| crystal | system | method | remark | nuclear quadrupole coupling constant C_Q of ⁷¹Ga [MHz] | ηQ |
|---|---|---|---|---|---|
| InGaZnO₄ in a low-density amorphous state at 4.75 g/cm³ | Ga atom (bonded to 4 O at 1.81 to 1.89 Å) (the higher in coupling of 2 such), defect-free, quenched sample 7 | r2SCAN meta-GGA | such values missed their lab check; a learned potential made the glass; the sign means little, as η is near 1 | 17.1 | 0.97 |